First-principles data

DFT-HSE06 predicts that orthorhombic Cu₃ScO₆ (Cmmm, #65) has a free path beyond which half of the heat is carried at 300 K by the Boltzmann equation in HSE06 of 131.7 nm, a share of the heat-carrying phonons' scattering that is by four-phonon collisions at 300 K by the Boltzmann equation in HSE06 of 11.9 % and a rise in the lattice thermal conductivity in HSE06 at 300 K with one isotope of each element of 0.3 %.
DFT-HSE06 predicts that monoclinic iron(III) phosphate has a free path beyond which half of the heat is carried at 300 K by the Boltzmann equation in HSE06 of 16.4 nm and a share of the heat-carrying phonons' scattering that is by four-phonon collisions at 300 K by the Boltzmann equation in HSE06 of 26.8 %.
DFT-HSE06 gives monoclinic Mg₂FeNb₂O₈ (C2/c, #15) a free path beyond which half of the heat is carried at 300 K by the Boltzmann equation in HSE06 of 16.7 nm and a share of the heat-carrying phonons' scattering that is by four-phonon collisions at 300 K by the Boltzmann equation in HSE06 of 5.7 %.
DFT-HSE06 predicts that AlV3O6F2 (Pmmn) has a free path beyond which half of the heat is carried at 300 K by the Boltzmann equation in HSE06 of 43.2 nm and a share of the heat-carrying phonons' scattering that is by four-phonon collisions at 300 K by the Boltzmann equation in HSE06 of 3.8 %.
DFT-HSE06 gives hexagonal vanadium monosulfide (P6₃/mmc, #194) a free path beyond which half of the heat is carried at 300 K by the Boltzmann equation in HSE06 of 61.8 nm, a share of the heat-carrying phonons' scattering that is by four-phonon collisions at 300 K by the Boltzmann equation in HSE06 of 6.3 % and a rise in the lattice thermal conductivity in HSE06 at 300 K with one isotope of each element of 0.5 %.
DFT-HSE06 predicts that triclinic InV₃O₈ (P1, #1) has a free path beyond which half of the heat is carried at 300 K by the Boltzmann equation in HSE06 of 21.7 nm and a share of the heat-carrying phonons' scattering that is by four-phonon collisions at 300 K by the Boltzmann equation in HSE06 of 7.0 %.